Computed values

Crystal; Space group; Case; Functional; Remark; Result
Sn2BiSbTe5; Cm; (010) surface, 9.3 Å film; DFT (r2SCAN); -; "mean distance to the nearest neighbour 2.932 Å; distance between the film's outermost nuclei 6.893 Å; shortest distance between two atoms 2.799 Å"
Al2YLa; Fm-3m, #225; Pb atom occupying an Al lattice site (Pb_Al), sublattice concentration 1/16; r²SCAN+rVV10; -; density of states within about 0.4 eV of the Fermi level 0.416 states/eV per atom
In4Au2Cu2AgPd3; P3m1, #156; -; DFT (PBEsol); -; energy of formation -0.23 eV per atom
Ni4BaO8; R-3m, #166; -; DFT (r2SCAN); -; "density of states within about 0.4 eV of the Fermi level 0.491 states/eV per atom; spin polarisation near the Fermi level 85.55 %; largest spin moment on one atom 1.079 μB"
NiAs-type AlAs; -; Hf atom occupying an Al lattice site (Hf_Al), sublattice concentration 1/18; hybrid DFT (HSE06); -; substitution energy -1.52 eV
Ni4ScMg; F-43m, #216; neutral Sc on the Mg site (Sc_Mg), simulation box of 24 atoms; DFT (r2SCAN); -; density of states within about 0.4 eV of the Fermi level 0.775 states/eV per atom
LaY4Se5; R-3m; (11-20) surface, 8.1 Å film; DFT (PBEsol); -; work function 2.90 eV
CuIn4; C2/m; neutral N interstitial, 30-atom cell, In-rich; hybrid DFT (HSE06); doubtful: it includes the strain energy of another functional's geometry; defect formation energy 1.33 eV
AgBa; Pnma, #62; (0 1 0) slab, 7.3-Å-thick slab; DFT (PBEsol); -; surface energy 0.53 J/m²
Cu2MgBa; P63/mmc, #194; Mn atom occupying a Cu lattice site (Mn_Cu), sublattice concentration 1/16; hybrid DFT (HSE06); doubtful; net spin moment of the cell 4.512 μB
anti-ThCr2Si2-type BiLa2O2; -; C atom occupying an O lattice site (C_O), sublattice concentration 1/10; DFT (PBEsol); doubtful: this method may have relaxed the cell to another structure than the given one; substitution energy 8.52 eV
CuAg3; P4/nmm, #129; (1 0 0) slab, 8.5-Å-thick slab; r²SCAN+SOC; doubtful: it includes the strain energy of another functional's geometry; surface energy 1.20 J/m²